We ran ωB97M-V//ωB97X-D3(BJ) on gaseous W(CO)2(NH3)⁻ (doublet, anion of: amminedicarbonyltungsten) and found that its E$_{el}$(quartet) − E$_{el}$(doublet) is 0.19 eV.
When gaseous RuMeCl3⁻ (doublet, anion of: trichloro(methyl)ruthenium) is calculated with B2GP-PLYP-D3(BJ)//ωB97X-D3(BJ) (remark: a ground state's spin is unsure; spin-contaminated), the E$_{el}$(quartet) − E$_{el}$(doublet) is 0.01 eV.
When gaseous IrMeF (name: fluoro(methyl)iridium) is calculated with r2SCAN-D4//ωB97X-D3(BJ) (remark: a ground state's spin is unsure), the E$_{el}$(quartet) − E$_{el}$(doublet) is 0.11 eV.
When gaseous Ru(Me-amd)2⁺ (doublet, cation of: bis(N,N'-dimethylacetamidinato)ruthenium) is calculated with PBE0-D3(BJ)//ωB97X-D3(BJ) (remark: a ground state's spin is unsure), the E$_{el}$(quartet) − E$_{el}$(doublet) is -0.07 eV.
We ran r2SCAN-D4//ωB97X-D3(BJ) on gaseous Fe(NO)2⁺ (doublet, cation of: dinitrosyliron) (remark: the quartet is spin-contaminated, so the true gap may differ much) and found that its E$_{el}$(quartet) − E$_{el}$(doublet) is 1.20 eV.
We ran PBE0-D3(BJ)//ωB97X-D3(BJ) on gaseous RuO3⁻ (doublet, anion of: ruthenium trioxide) and found that its E$_{el}$(quartet) − E$_{el}$(doublet) is 0.34 eV.
When gaseous IrOBr⁺ (doublet, cation of: bromooxoiridium) is calculated with PBE0-D3(BJ)//ωB97X-D3(BJ), the E$_{el}$(quartet) − E$_{el}$(doublet) is 0.21 eV.
We ran PBE0-D3(BJ)//ωB97X-D3(BJ) on gaseous MoCpH(CO)⁺ (doublet, cation of: carbonyl(cyclopentadienyl)hydridomolybdenum) and found that its E$_{el}$(quartet) − E$_{el}$(doublet) is 0.20 eV.
When gaseous NiF(dmamp)⁺ (doublet, cation of: (1-dimethylamino-2-methyl-2-propoxo)fluoronickel) is calculated with r2SCAN-D4//ωB97X-D3(BJ), the E$_{el}$(quartet) − E$_{el}$(doublet) is 0.87 eV.
When gaseous RhF5⁻ (doublet, anion of: rhodium pentafluoride) is calculated with B2GP-PLYP-D3(BJ)//ωB97X-D3(BJ), the E$_{el}$(quartet) − E$_{el}$(doublet) is 0.49 eV.
We ran r2SCAN-D4//ωB97X-D3(BJ) on gaseous MoCp(OH)2 (name: (cyclopentadienyl)dihydroxomolybdenum) (remark: a ground state's spin is unsure) and found that its E$_{el}$(quartet) − E$_{el}$(doublet) is -0.07 eV.
We ran PBE0-D3(BJ)//ωB97X-D3(BJ) on gaseous NiCl2(NCMe)⁺ (doublet, cation of: (acetonitrile)dichloronickel) and found that its E$_{el}$(quartet) − E$_{el}$(doublet) is 0.19 eV.